First-principles data

| Crystal | System | Functional | Remark | Result |
|---|---|---|---|---|
| Ga in place of Si at the interface of NiSi(101) on Si(111) | 1.95×10¹⁴ per cm² | r2SCAN | an idealized interface; this method failed its lab check | dopant segregation energy (interface minus Si bulk) -0.98 eV; segregation energy E_seg from the NiSi interior -0.40 eV; partitioning energy (bulk NiSi minus bulk Si) -0.58 eV; n-type SBH modulation by the interfacial dopant, relative to the undoped contact 0.11 eV |
| As_Si substitutional impurity at the CoSi2(111)∥Si(111) interface, type-A orientation | at a coverage of 1.95 × 10¹⁴ atoms cm⁻² | r2SCAN | the contact is strongly strained; an idealized interface; this method failed its lab check | dopant segregation energy (interface minus Si bulk) -0.30 eV; segregation energy E_seg from the CoSi2 interior -0.51 eV; partitioning energy (bulk CoSi2 minus bulk Si) 0.20 eV |
| Er3Si5(0001)/Si(111), Cl interstitial at the interface | at a coverage of 0.65 × 10¹⁴ atoms cm⁻² | r2SCAN | another sort of site lies lower; an idealized interface; this method failed its lab check | dopant segregation energy (interface minus Si bulk) -3.22 eV; segregation energy E_seg from the Er3Si5 interior -0.08 eV; n-type SBH modulation by the interfacial dopant, relative to the undoped contact 0.01 eV |
| iron sitting on aluminum or gallium sites where the Al0.25Ga0.75As layer meets the underlying GaAs(001) | at a coverage of 1.56 × 10¹⁴ atoms cm⁻² | HSE06 | - | segregation energy E_seg from the GaAs interior -0.01 eV; segregation energy E_seg from the Al0.25Ga0.75As interior -0.01 eV; impurity energy difference (Al0.25Ga0.75As bulk minus GaAs bulk) 0.00 eV; shift in band alignment of Al0.25Ga0.75As with respect to GaAs 0.01 eV |
| Ge substituting for Ga at the Pt(110)/β-Ga2O3(100) interface | at a coverage of 0.94 × 10¹⁴ atoms cm⁻² | r2SCAN | an idealized interface; this method failed its lab check on Si and Ge | ΔE_seg (bulk β-Ga2O3 → interface) -0.83 eV; n-type SBH modulation by the interfacial dopant, relative to the undoped contact -0.11 eV |
| TiN(001) contact to Si(001) with germanium substituted for silicon at the interface | at a coverage of 1.35 × 10¹⁴ atoms cm⁻² | HSE06 | an idealized interface; the same calculation in r2SCAN failed its lab check | dopant segregation energy (interface minus Si bulk) -0.15 eV |
| F as an interstitial at the interface of SiO2 on Si(001), graded model | 0.84×10¹⁴ per cm² | r2SCAN | another sort of site lies lower; a nearly equal site gives another shift; an idealized interface; this method failed its lab check | dopant segregation energy (interface minus Si bulk) -1.39 eV; electron potential energy step due to the dopant, SiO2 side minus Si side 0.08 eV |
| Sb_Si substitutional impurity at the NiSi(010)∥Si(001) interface | at a coverage of 1.69 × 10¹⁴ atoms cm⁻² | r2SCAN | the reference site may not be converged; an idealized interface; this method failed its lab check | dopant segregation energy (interface minus Si bulk) -0.78 eV; segregation energy E_seg from the NiSi interior -1.12 eV; partitioning energy (bulk NiSi minus bulk Si) 0.34 eV |
| H as an interstitial at the interface of Au(001) on β-Ga2O3(100) | 0.71×10¹⁴ per cm² | r2SCAN | an idealized interface; this method failed its lab check on Si and Ge | ΔE_seg (bulk β-Ga2O3 → interface) -0.74 eV; dopant segregation energy (interface minus Au bulk) -0.62 eV; n-type SBH modulation by the interfacial dopant, relative to the undoped contact 0.04 eV |
| P in place of Si at the interface of NiSi2(111) on Si(111), type A | 1.95×10¹⁴ per cm² | HSE06 | a lone dopant may differ; an idealized interface; the same calculation in r2SCAN failed its lab check | dopant segregation energy (interface minus Si bulk) -0.56 eV; segregation energy E_seg from the NiSi2 interior -0.78 eV; partitioning energy (bulk NiSi2 minus bulk Si) 0.22 eV; n-type SBH modulation by the interfacial dopant, relative to the undoped contact -0.66 eV |
| As_Si at the C49-TiSi2(010)/Si(001) interface | at a coverage of 1.69 × 10¹⁴ atoms cm⁻² | r2SCAN | the contact is strongly strained; the reference site may not be converged; an idealized interface; this method failed its lab check | dopant segregation energy (interface minus Si bulk) -1.45 eV; segregation energy E_seg referenced to C49-TiSi2 bulk (negative = favors interface) -1.40 eV; redistribution energy of the dopant from bulk Si into bulk C49-TiSi2 -0.05 eV |
| Al0.5Ga0.5As/GaAs(001) heterojunction with an interfacial Cl interstitial | at a coverage of 1.56 × 10¹⁴ atoms cm⁻² | r2SCAN | - | segregation energy E_seg from the Al0.5Ga0.5As interior -0.03 eV; shift in band alignment of Al0.5Ga0.5As with respect to GaAs 0.06 eV |
| Pt2Si(001) contact to Si(001) with arsenic substituted for silicon at the interface | at a coverage of 0.84 × 10¹⁴ atoms cm⁻² | r2SCAN | the contact is strongly strained; an idealized interface; this method failed its lab check | dopant segregation energy (interface minus Si bulk) -0.28 eV; segregation energy E_seg from the Pt2Si interior -1.64 eV |
| boron sitting on aluminum or gallium sites where the Al0.25Ga0.75N layer meets the underlying GaN(0001) | at a coverage of 2.85 × 10¹⁴ atoms cm⁻² | HSE06 | - | segregation energy E_seg from the GaN interior -0.08 eV; segregation energy E_seg from the Al0.25Ga0.75N interior 0.05 eV; impurity energy difference (Al0.25Ga0.75N bulk minus GaN bulk) -0.13 eV; shift in band alignment of Al0.25Ga0.75N with respect to GaN -0.01 eV |
| interstitial chlorine at the interface between C49-TiSi2(021) and Si(110) | at a coverage of 1.19 × 10¹⁴ atoms cm⁻² | HSE06 | another sort of site lies lower; the contact is strongly strained; an idealized interface; the same calculation in r2SCAN failed its lab check | dopant segregation energy (interface minus Si bulk) -3.74 eV; segregation energy E_seg referenced to C49-TiSi2 bulk (negative = favors interface) -6.24 eV; redistribution energy of the dopant from bulk Si into bulk C49-TiSi2 2.51 eV |
| substitutional Ti at the SiO2/Si(001) interface, Si site, abrupt interface model | at a coverage of 0.42 × 10¹⁴ atoms cm⁻² | r2SCAN | another sort of site lies lower; an idealized interface; this method failed its lab check | dopant segregation energy (interface minus Si bulk) -2.74 eV; electron potential energy step due to the dopant, SiO2 side minus Si side 0.02 eV |
| O as an interstitial at the interface of PtSi(001) on Si(001) | 0.84×10¹⁴ per cm² | r2SCAN | another sort of site lies lower; an idealized interface; this method failed its lab check | dopant segregation energy (interface minus Si bulk) -1.22 eV; segregation energy E_seg from the PtSi interior -2.79 eV; partitioning energy (bulk PtSi minus bulk Si) 1.57 eV |
| interstitial H at the Pd(001)/GaN(0001) interface | at a coverage of 1.42 × 10¹⁴ atoms cm⁻² | HSE06 | the reference site may not be converged; a lone dopant may differ; an idealized interface; the same calculation in r2SCAN failed its lab check on Si and Ge | segregation energy E_seg from the GaN interior -2.64 eV; dopant segregation energy (interface minus Pd bulk) -0.09 eV; E(solute in Pd) − E(solute in GaN) -2.55 eV |
| iron sitting on aluminum or gallium sites where the AlAs layer meets the underlying GaAs(001) | at a coverage of 1.56 × 10¹⁴ atoms cm⁻² | HSE06 | - | segregation energy E_seg from the GaAs interior 0.00 eV; segregation energy E_seg from the AlAs interior -0.01 eV; impurity energy difference (AlAs bulk minus GaAs bulk) 0.01 eV; shift in band alignment of AlAs with respect to GaAs 0.03 eV |
| As_Si substitutional impurity at the TiSi(101)∥Si(001) interface | at a coverage of 0.84 × 10¹⁴ atoms cm⁻² | r2SCAN | a nearly equal site gives another shift; an idealized interface; this method failed its lab check | dopant segregation energy (interface minus Si bulk) -0.77 eV; segregation energy E_seg from the TiSi interior -0.41 eV; n-type SBH modulation by the interfacial dopant, relative to the undoped contact -0.16 eV |
| Ge substituting for Ga at the Pt(311)/GaN(10-10) interface | at a coverage of 2.02 × 10¹⁴ atoms cm⁻² | HSE06 | the reference site may not be converged; a lone dopant may differ; an idealized interface; the same calculation in r2SCAN failed its lab check on Si and Ge | segregation energy E_seg from the GaN interior -1.92 eV |
| Al0.25Ga0.75N/GaN(0001) heterojunction with an interfacial Cl interstitial | at a coverage of 2.85 × 10¹⁴ atoms cm⁻² | HSE06 | a nearly equal site gives another shift | segregation energy E_seg from the GaN interior -0.08 eV; segregation energy E_seg from the Al0.25Ga0.75N interior -0.07 eV; impurity energy difference (Al0.25Ga0.75N bulk minus GaN bulk) -0.01 eV; shift in band alignment of Al0.25Ga0.75N with respect to GaN 1.15 eV |
| Sb_Ge substitutional impurity at the NiGe(212)∥Ge(001) interface | at a coverage of 1.55 × 10¹⁴ atoms cm⁻² | HSE06 | the contact is strongly strained; the reference site may not be converged; an idealized interface; the same calculation in r2SCAN failed its lab check | dopant segregation energy (interface minus Ge bulk) -1.17 eV; segregation energy E_seg from the NiGe interior -0.49 eV; partitioning energy (bulk NiGe minus bulk Ge) -0.68 eV |
| Ti_W at the WSi2(110)/Si(001) interface | at a coverage of 1.12 × 10¹⁴ atoms cm⁻² | r2SCAN | another sort of site lies lower; an idealized interface; this method failed its lab check | segregation energy E_seg from the WSi2 interior -0.12 eV; n-type SBH modulation by the interfacial dopant, relative to the undoped contact -0.01 eV |
| O as an interstitial at the interface of Y3Si5(0001) on Si(111) | 0.65×10¹⁴ per cm² | r2SCAN | another sort of site lies lower; an idealized interface; this method failed its lab check | dopant segregation energy (interface minus Si bulk) -1.66 eV; segregation energy E_seg from the Y3Si5 interior -1.10 eV; n-type SBH modulation by the interfacial dopant, relative to the undoped contact 0.03 eV |
| Cl as an interstitial at the interface of Ti5Si3(0001) on Si0.5Ge0.5(111) | 0.63×10¹⁴ per cm² | r2SCAN | the contact is strongly strained; an idealized interface; this method failed its lab check | segregation energy E_seg from the Si0.5Ge0.5 interior -1.58 eV; segregation energy E_seg from the Ti5Si3 interior 2.80 eV |
| N in place of C at the interface of TiC(111) on 4H-SiC(0001) | 3.05×10¹⁴ per cm² | HSE06 | the reference site may not be converged; a lone dopant may differ; an idealized interface; the same calculation in r2SCAN failed its lab check on Si and Ge | segregation energy E_seg referenced to 4H-SiC bulk (negative = favors interface) -2.22 eV; segregation energy E_seg from the TiC interior 0.25 eV; impurity energy difference between bulk TiC and bulk 4H-SiC, E(TiC) − E(4H-SiC) -2.48 eV |
| interstitial K at the SiO2/Si(001) interface, abrupt model | at a coverage of 1.69 × 10¹⁴ atoms cm⁻² | HSE06 | a lone dopant may differ; an idealized interface; this method failed its lab check | dopant segregation energy (interface minus Si bulk) -4.31 eV |
| Se_Si substitutional impurity at the NiSi(212)∥Si(001) interface | at a coverage of 1.69 × 10¹⁴ atoms cm⁻² | HSE06 | the contact is strongly strained; an idealized interface; the same calculation in r2SCAN failed its lab check | dopant segregation energy (interface minus Si bulk) -1.59 eV; segregation energy E_seg from the NiSi interior -1.32 eV; partitioning energy (bulk NiSi minus bulk Si) -0.27 eV |
| Pd(001)/GaAs(001) contact with an interfacial H interstitial | at a coverage of 1.56 × 10¹⁴ atoms cm⁻² | HSE06 | an idealized interface; the same calculation in r2SCAN failed its lab check on Si and Ge | segregation energy E_seg from the GaAs interior -2.40 eV; dopant segregation energy (interface minus Pd bulk) -0.12 eV; E(solute in Pd) − E(solute in GaAs) -2.28 eV |
| Te in place of As at the interface of In0.25Ga0.75As on GaAs(001) | 0.78×10¹⁴ per cm² | r2SCAN | - | segregation energy E_seg from the GaAs interior -0.08 eV; segregation energy E_seg from the In0.25Ga0.75As interior 0.06 eV |
| bismuth occupying the arsenic site at the boundary between the In0.5Al0.5As layer and the underlying In0.5Ga0.5As(001) | at a coverage of 1.44 × 10¹⁴ atoms cm⁻² | HSE06 | - | segregation energy E_seg from the In0.5Ga0.5As interior 0.00 eV; segregation energy E_seg from the In0.5Al0.5As interior -0.16 eV; impurity energy difference (In0.5Al0.5As bulk minus In0.5Ga0.5As bulk) 0.16 eV; shift in band alignment of In0.5Al0.5As with respect to In0.5Ga0.5As 0.00 eV |